{"compound": "Na2SiN2", "space_group": "C2/m", "system": "on the lattice of Na2CN2", "method": "sX-LDA", "theoretical band gap Eg [eV]": 2.09}
{"compound": "SnGeSi8", "space_group": "Imm2", "method": "PBEsol", "mean atomic volume [A^3/atom]": 21.5}
{"compound": "TiMoFe2As4", "space_group": "Pm", "system": "constrained to the CrMoFe2As4 lattice", "method": "HSE06", "net spin moment [μB per atom]": 0.75}
{"compound": "PtNi6Au", "space_group": "P4/mmm", "system": "-2.25% biaxial strain parallel to (001)", "method": "PBEsol+DMFT", "largest paramagnetic-state d-shell local moment at long times [μB]": 0.347, "maximum instantaneous local moment of a d shell [μB]": 1.046, "quasiparticle mass enhancement 1/Z": 2.157}